Simulation summary

4H-SiC (No. 186), $\mathrm{La_{C}}$, on the 2b site with 4 Si neighbours at a mean 1.88 Å
functional: r2SCAN meta-GGA
distance from the La atom to its nearest neighbour, Si (charge +4): 2.62 Å
displacement of the La atom from the lattice site (charge +4): 0.54 Å
distance from the La atom to its nearest neighbour, Si (charge 0): 2.62 Å
displacement of the La atom from the lattice site (charge 0): 0.69 Å
distance from the La atom to its nearest neighbour, Si (charge -1): 2.62 Å
displacement of the La atom from the lattice site (charge -1): 0.67 Å